{"formula": "Al2CoCu2", "sg": "Fmmm", "xc": "DFT (r2SCAN)", "average volume per atom [Å3/atom]": 11.9}
{"formula": "orthorhombic Co2Sc7S2", "sg": "Imm2", "xc": "hybrid DFT (HSE06)", "remark": "doubtful: it includes the strain energy of another functional's geometry", "formation energy [eV per atom]": -0.82}
{"formula": "LaSeO3F", "sg": "P21/m", "xc": "HISS", "calculated energy band gap [eV]": 6.51}
{"formula": "(100)-oriented monoclinic Ru6Mo surface", "sg": "C2/m", "case": "thickness t = 8.4 Å", "xc": "optB86b-vdW", "electronic density of states near the Fermi level (within about 0.2 eV) [states/eV per atom]": 1.133}
{"formula": "(110)-oriented cesium sodium iron chloride double perovskite surface", "sg": "Fm-3m", "case": "thickness t = 14.5 Å", "xc": "DFT (PBEsol)", "highest spin magnetic moment among all atomic sites [μB]": 3.889}
{"formula": "Cu6SnWSe8", "sg": "F-43m", "case": "Mn substituting for Cu, 1 in 24", "xc": "hybrid DFT (HSE06)", "remark": "doubtful", "calculated largest energy gap near the Fermi level [eV]": 0.828, "calculated energy gap between occupied and unoccupied states [eV]": 0.828}
{"formula": "hexagonal Ga3Y10As3", "sg": "P-62m", "xc": "DFT (r2SCAN)", "electronic density of states near the Fermi level (within about 0.4 eV) [states/eV per atom]": 0.606}
{"formula": "Pb4SnSSe4", "sg": "C2/m", "case": "(010) surface, 8.5 Å film", "xc": "DFT (PBEsol)", "VBM depth below vacuum [eV]": 4.45}